cubic diamond (carbon), substitutional vanadium, charge state -1, 2 unpaired electrons, free-carrier scattering neglected, defect concentration 1 × 10²⁰ cm⁻³
functional: r²SCAN + T-matrix and Boltzmann transport
remark: this method missed its lab check on dopants that give free carriers; leaves out scattering by the defect's spin or reorientation
200 K lattice thermal conductivity: 930 W m⁻¹ K⁻¹
400 K lattice thermal conductivity: 471 W m⁻¹ K⁻¹
600 K lattice thermal conductivity: 406 W m⁻¹ K⁻¹

3C-carborundum (space group F-43m, no. 216), Cd_C, charge state +1, 3 unpaired electrons, free-carrier scattering neglected, defect concentration 1 × 10²⁰ cm⁻³
functional: r²SCAN + T-matrix and Boltzmann transport
remark: this method missed its lab check on dopants that give free carriers; the defect's scattering is probably a little low; leaves out scattering by the defect's spin or reorientation; may not be converged in the phonon mesh
200 K lattice thermal conductivity: 228 W m⁻¹ K⁻¹
400 K lattice thermal conductivity: 154 W m⁻¹ K⁻¹
600 K lattice thermal conductivity: 117 W m⁻¹ K⁻¹

β-Ga2O3 (space group C2/m), Ta on Ga's site, octahedral Ga site, charge +2, no free-carrier scattering, 1e20 defects/cm³, averaged over directions
functional: r²SCAN + T-matrix and Boltzmann transport
remark: this method missed its lab check on dopants that give free carriers; the defect's scattering is probably a little low
200 K lattice thermal conductivity: 20.2 W m⁻¹ K⁻¹
400 K lattice thermal conductivity: 10.6 W m⁻¹ K⁻¹
600 K lattice thermal conductivity: 7.31 W m⁻¹ K⁻¹

gallium(III) arsenide, vacant As lattice site, [defect] = 1×10²⁰ cm⁻³, q = +1, ignoring scattering from mobile carriers
functional: PBEsol (partly with r²SCAN force constants) + T-matrix and Boltzmann transport
remark: the same calculation in r2SCAN missed its lab check on dopants that give free carriers; the defect's scattering is probably a little low; a lower structure may have been missed; this charge state may not be the stable one
200 K lattice thermal conductivity: 17.7 W m⁻¹ K⁻¹
400 K lattice thermal conductivity: 10.9 W m⁻¹ K⁻¹
600 K lattice thermal conductivity: 8.10 W m⁻¹ K⁻¹

c-indium sesquioxide, Li_i, [defect] = 1×10²⁰ cm⁻³, q = +1, ignoring scattering from mobile carriers
functional: PBEsol (partly with r²SCAN force constants) + T-matrix and Boltzmann transport
remark: the same calculation in r2SCAN missed its lab check on dopants that give free carriers; the defect's scattering is probably a little low
200 K lattice thermal conductivity: 20.0 W m⁻¹ K⁻¹
400 K lattice thermal conductivity: 8.81 W m⁻¹ K⁻¹
600 K lattice thermal conductivity: 5.91 W m⁻¹ K⁻¹

cubic boron monoarsenide (space group F-43m, no. 216), P_B, neutral charge state, defect density 1×10²⁰ cm⁻³
functional: PBEsol (partly with r²SCAN force constants) + T-matrix and Boltzmann transport
remark: the same calculation in r2SCAN missed its lab check; rough, as its electronic state depends on the k-points; the force constants are rough
200 K lattice thermal conductivity: 122 W m⁻¹ K⁻¹
400 K lattice thermal conductivity: 91.4 W m⁻¹ K⁻¹
600 K lattice thermal conductivity: 76.5 W m⁻¹ K⁻¹

zinc-blende AlAs (space group F-43m), vacancy on Al's site, charge -3, no free-carrier scattering, 1e20 defects/cm³
functional: HSE06 (partly with r²SCAN force constants) + T-matrix and Boltzmann transport
remark: the same calculation in r2SCAN missed its lab check on dopants that give free carriers; the defect's scattering is probably a little low; the change in the bonds probably reaches beyond the atoms calculated; a lower structure may have been missed; this charge state may not be the stable one
200 K lattice thermal conductivity: 38.2 W m⁻¹ K⁻¹
400 K lattice thermal conductivity: 23.5 W m⁻¹ K⁻¹
600 K lattice thermal conductivity: 17.7 W m⁻¹ K⁻¹

gallium(III) phosphide, F_i, [defect] = 1×10²⁰ cm⁻³, q = -1, ignoring scattering from mobile carriers
functional: HSE06 (partly with r²SCAN force constants) + T-matrix and Boltzmann transport
remark: the same calculation in r2SCAN missed its lab check on dopants that give free carriers; the defect's scattering is probably a little low
200 K lattice thermal conductivity: 73.5 W m⁻¹ K⁻¹
400 K lattice thermal conductivity: 39.2 W m⁻¹ K⁻¹
600 K lattice thermal conductivity: 27.5 W m⁻¹ K⁻¹

zinc-blende BP (space group F-43m), interstitial Na, charge +1, no free-carrier scattering, 1e20 defects/cm³
functional: PBEsol (partly with r²SCAN force constants) + T-matrix and Boltzmann transport
remark: the same calculation in r2SCAN missed its lab check on dopants that give free carriers
200 K lattice thermal conductivity: 406 W m⁻¹ K⁻¹
400 K lattice thermal conductivity: 182 W m⁻¹ K⁻¹
600 K lattice thermal conductivity: 127 W m⁻¹ K⁻¹

zinc-blende InAs (space group F-43m), Ga on In's site, neutral, 1e20 defects/cm³
functional: r²SCAN + T-matrix and Boltzmann transport
remark: this method missed its lab check; the host's gap nearly or wholly closes in this functional
200 K lattice thermal conductivity: 30.4 W m⁻¹ K⁻¹
400 K lattice thermal conductivity: 14.5 W m⁻¹ K⁻¹
600 K lattice thermal conductivity: 9.05 W m⁻¹ K⁻¹

zinc-blende GeSi (space group F-43m, no. 216), Er_Si, ordered supercell, defect charge +1, Er displaced from the lattice site after relaxation, defect density 1e20 cm^-3, excluding scattering by free carriers
functional: HSE06 (partly with r²SCAN force constants) + T-matrix and Boltzmann transport
remark: the same calculation in r2SCAN missed its lab check on dopants that give free carriers; rough, as its electronic state depends on the k-points; the real, disordered material conducts heat much less well
200 K lattice thermal conductivity: 34.7 W m⁻¹ K⁻¹
400 K lattice thermal conductivity: 22.0 W m⁻¹ K⁻¹
600 K lattice thermal conductivity: 17.6 W m⁻¹ K⁻¹

ZnInGaO4 (space group R3m), Sn on Ga's site, ordered model, charge +1, no free-carrier scattering, 1e20 defects/cm³, averaged over directions
functional: HSE06 (partly with r²SCAN force constants) + T-matrix and Boltzmann transport
remark: the same calculation in r2SCAN missed its lab check on dopants that give free carriers; the defect's scattering is probably a little low; the real, disordered material conducts heat much less well
200 K lattice thermal conductivity: 40.5 W m⁻¹ K⁻¹
400 K lattice thermal conductivity: 16.9 W m⁻¹ K⁻¹
600 K lattice thermal conductivity: 10.7 W m⁻¹ K⁻¹

alpha-Al2O3 (space group R-3c), interstitial N, charge -3, no free-carrier scattering, 1e20 defects/cm³, averaged over directions
functional: r²SCAN + T-matrix and Boltzmann transport
remark: this method missed its lab check on dopants that give free carriers; the defect's scattering is probably a little low
200 K lattice thermal conductivity: 47.3 W m⁻¹ K⁻¹
400 K lattice thermal conductivity: 21.1 W m⁻¹ K⁻¹
600 K lattice thermal conductivity: 14.6 W m⁻¹ K⁻¹

diamond cubic Si (space group Fd-3m), Ir on Si's site, neutral, 1 unpaired electron, 1e20 defects/cm³
functional: r²SCAN + T-matrix and Boltzmann transport
remark: this method missed its lab check; leaves out scattering by the defect's spin or reorientation; rough, as its electronic state depends on the k-points
200 K lattice thermal conductivity: 59.7 W m⁻¹ K⁻¹
400 K lattice thermal conductivity: 39.2 W m⁻¹ K⁻¹
600 K lattice thermal conductivity: 29.9 W m⁻¹ K⁻¹

indium(III) phosphide, Au_In, [defect] = 1×10²⁰ cm⁻³, q = -2, ignoring scattering from mobile carriers
functional: PBEsol (partly with r²SCAN force constants) + T-matrix and Boltzmann transport
remark: the same calculation in r2SCAN missed its lab check on dopants that give free carriers; the defect's scattering is probably a little low
200 K lattice thermal conductivity: 26.8 W m⁻¹ K⁻¹
400 K lattice thermal conductivity: 15.2 W m⁻¹ K⁻¹
600 K lattice thermal conductivity: 10.4 W m⁻¹ K⁻¹

aluminium nitride, P_N, neutral defects, 1 × 10²⁰ cm⁻³, directionally averaged
functional: HSE06 (partly with r²SCAN force constants) + T-matrix and Boltzmann transport
remark: the same calculation in r2SCAN missed its lab check
200 K lattice thermal conductivity: 296 W m⁻¹ K⁻¹
400 K lattice thermal conductivity: 137 W m⁻¹ K⁻¹
600 K lattice thermal conductivity: 92.8 W m⁻¹ K⁻¹

c-boron nitride, Al_B, neutral charge state, defect density 1×10²⁰ cm⁻³
functional: PBEsol (partly with r²SCAN force constants) + T-matrix and Boltzmann transport
remark: the same calculation in r2SCAN missed its lab check
200 K lattice thermal conductivity: 885 W m⁻¹ K⁻¹
400 K lattice thermal conductivity: 364 W m⁻¹ K⁻¹
600 K lattice thermal conductivity: 287 W m⁻¹ K⁻¹

beta-Si3N4 (space group P63/m), In on Si's site, charge -3, In relaxed off the site, like an interstitial beside a vacancy, no free-carrier scattering, 1e20 defects/cm³, averaged over directions
functional: r²SCAN + T-matrix and Boltzmann transport
remark: this method missed its lab check on dopants that give free carriers; the defect's scattering is probably a little low; this method makes the pure crystal's conductivity far too high
200 K lattice thermal conductivity: 78.5 W m⁻¹ K⁻¹
400 K lattice thermal conductivity: 49.4 W m⁻¹ K⁻¹
600 K lattice thermal conductivity: 38.0 W m⁻¹ K⁻¹

gallium(III) nitride, Cr_Ga, 1 × 10^20 defects per cm^3, each with charge +1 and 2 unpaired electrons, no scattering by free carriers, mean over crystal directions
functional: HSE06 (partly with r²SCAN force constants) + T-matrix and Boltzmann transport
remark: the same calculation in r2SCAN missed its lab check on dopants that give free carriers; the defect's scattering is probably a little low; leaves out scattering by the defect's spin or reorientation; the change in the bonds probably reaches beyond the atoms calculated; from a small supercell, whose images affect the defect strongly
200 K lattice thermal conductivity: 314 W m⁻¹ K⁻¹
400 K lattice thermal conductivity: 138 W m⁻¹ K⁻¹
600 K lattice thermal conductivity: 90.0 W m⁻¹ K⁻¹

MgO (space group Fm-3m), interstitial P, charge +3, no free-carrier scattering, 1e20 defects/cm³
functional: HSE06 (partly with r²SCAN force constants) + T-matrix and Boltzmann transport
remark: the same calculation in r2SCAN missed its lab check on dopants that give free carriers; the defect's scattering is probably a little low
200 K lattice thermal conductivity: 41.4 W m⁻¹ K⁻¹
400 K lattice thermal conductivity: 24.9 W m⁻¹ K⁻¹
600 K lattice thermal conductivity: 17.8 W m⁻¹ K⁻¹

rutile GeO2 (space group P42/mnm), F on O's site, charge +1, no free-carrier scattering, 1e20 defects/cm³, averaged over directions
functional: PBEsol (partly with r²SCAN force constants) + T-matrix and Boltzmann transport
remark: the same calculation in r2SCAN missed its lab check on dopants that give free carriers; the defect's scattering is probably a little low
200 K lattice thermal conductivity: 67.9 W m⁻¹ K⁻¹
400 K lattice thermal conductivity: 29.3 W m⁻¹ K⁻¹
600 K lattice thermal conductivity: 18.7 W m⁻¹ K⁻¹